DFT results

compound	symmetry	case	functional	remark	net magnetic moment [μB per atom]
(11-20)-oriented PdNi3 surface	R-3m, No. 166	3.9 Å film	DFT (LDA)	-	0.6
MnWB4	P21/m, No. 11	-	r2SCAN-L	-	0.3
(001)-oriented NiNbO4 surface	C2/m, No. 12	12.2 Å film	optPBE-vdW	-	0.1
V2CrCo	P4/mmm, No. 123	-	r2SCAN+rVV10	doubtful	0.3